Computed values

KMgScN2 (P-4m2), +2.4% uniaxial strain along [001]
functional: DFT-r2SCAN
calculated smallest direct gap: 2.685 eV

monoclinic GeSi2 (C2/m, No. 12)
functional: DFT-PBEsol
calculated smallest direct gap: 0.442 eV

rutile O2Sn (P42/mnm, No. 136)
functional: DFT-PBE
calculated smallest direct gap: 0.962 eV
measured: band gap = 3.6 eV (n-type)

tetragonal GaN2Y (I41/amd, No. 141), same cell size and shape as YScN2
functional: DFT-PBE
calculated smallest direct gap: 0.884 eV